First-principles data

Compound & Space group & Functional & Remark & Compression modulus [GPa] \\
\hline
Zr2O & Pnnm & PBEsol & - & 169 \\
Cu4Pt6WMo & I4/mmm & SevenNet-0 (machine-learned potential) & - & 230 \\
Ta4Se3S3 & Pm & PBEsol & - & 100 \\
HgCu2SiSe2Te2 & Fmm2 & PBEsol & - & 61 \\
Ba3FeSb2O6 & P-3m1 & PBEsol & not the ground state & 84 \\
AlGaZn2Ca & I-4m2 & PBEsol & - & 66 \\
RuCo3Sc4C8 & I-42m & SevenNet-0 (machine-learned potential) & - & 185 \\
NiCdCs2F6 & Fm-3m & r2SCAN & not the ground state & 74 \\
GaZn2Rh & P6_3/mmc & PBEsol & - & 133 \\
Au2SiO3 & Cc & MACE-MPA-0 (machine-learned potential) & - & 76 \\
Lu8CNO6 & Fm-3m & MACE-MPA-0 (machine-learned potential) & - & 153 \\
ZnTi5Sb2 & I4/mcm & PBEsol & - & 129 \\
Mg3Pt2PdGa3 & P-62m & SevenNet-0 (machine-learned potential) & doubtful: it relaxed to a cell whose proportions differ from the given one's by over 8% & 80 \\
HgK2GeSe4 & I-42m & PBEsol & - & 23 \\
Tl3AsSeS2 & Cm & PET-OMAD-S (machine-learned potential) & - & 25 \\
Al5FeMn4 & P4/mmm & PBEsol & - & 134 \\
Pb3CdSeTe3 & Amm2 & PET-OMat-S (machine-learned potential) & - & 35 \\
Zn2PdNb & P4/mmm & PET-MAD-S 1.6 (machine-learned potential) & - & 137 \\
Hg4ZnSeTe4 & P1 & Stillinger-Weber (force field) & - & 46 \\
Cd10S2Te3Se5 & Pm & PET-OMat-S (machine-learned potential) & - & 42 \\
VTiNb2O8 & Imm2 & PBEsol & - & 214 \\
Tl4Pd8Pt3Ni & I4/mmm & MACE-MPA-0 (machine-learned potential) & - & 129 \\
Zn3BeS4 & I-42m & PBEsol & - & 83 \\
Zr2NaAsTe2 & R-3m & PBEsol & - & 57 \\